First-principles data

compound; symmetry; system; method; remark; result
Ag3CdNiSe4; P-43m; ISPIN = 1; LAK; -; cell volume per atom 26.3 Å^3/atom
Hf2VTiSi4; Pm; -; r²SCAN+SOC; doubtful: it includes the strain energy of another functional's geometry; heat of formation -0.67 eV/atom